Within PBEsol, perovskite BaZrO3 with 1 Zr vacancy and 2 O vacancies in 8 formula units (lowest arrangement found, stress-free, space group Pm, pseudocubic axes a ≤ b ≤ c) (remark: not checked against measurements; its symmetry isn't settled; includes local shifts around the defects) is found to have a mean polar off-centring of zirconium along the a axis of 0.043 Å, an average Zr polar off-centering along b of 0.061 Å and a mean polar displacement Δ_Zr along c of 0.000 Å.